Calculated properties

ordered Hf0.5Ti0.5NbO4 [#35] was studied in MACE-MPA-0 (machine-learned potential), where its bulk modulus equals 195 GPa.
Ta2Nb5N7 [C2/m] was studied in MACE-MPA-0 (machine-learned potential), where its bulk modulus equals 224 GPa.
La2CrNiO6 [Fm-3m] was studied in MACE-MPA-0 (machine-learned potential), where its bulk modulus equals 191 GPa.
Experimentally, unstrained InP (zincblende, F-43m) has a bulk modulus of 71.1 GPa (ultrasonic). InP [#186] (at the lattice parameters of InAs) was studied in PBEsol, where its bulk modulus equals 38 GPa.
Within PET-OMAD-S (machine-learned potential), NbSiC2 [P3m1] is found to have a bulk modulus of 197 GPa.
Within PET-OMat-S (machine-learned potential), ordered Hg0.5Cd0.5S [#156] (at the lattice parameters of HgZnS2) is found to have a bulk modulus of 88 GPa.
Sc2SeTe2 [#160] was studied in MACE-MPA-0+D3(BJ) (machine-learned potential), where its bulk modulus equals 27 GPa.
Ta3Sr2BaO9 [#123] was studied in MACE-MPA-0 (machine-learned potential), where its bulk modulus equals 175 GPa.